Computed values

MACE-MPA-0 (machine-learned potential) run on Sr2PtAl (R3m) finished: formation enthalpy = -0.66 eV atom⁻¹
DFT (PBEsol) run on La₂Ni₂ON₃ (#69) finished: formation enthalpy = -1.03 eV atom⁻¹
DFT (PBEsol) run on Hg3Zn2S5 (R3m) finished: formation enthalpy = -0.42 eV atom⁻¹
SevenNet-0 (machine-learned potential) run on Cd₃ZnS₃Te (#6) finished: formation enthalpy = -0.61 eV atom⁻¹